Computed values

AM05 run on trigonal Ba₃FeTaNbO₉ in P3m1 (remark: doubtful: it includes the strain energy of another functional's geometry) finished: energy of mixing from Ba3FeTa2O9 and Ba3FeNb2O9 in the P-3m1 structure = -31.40 meV/atom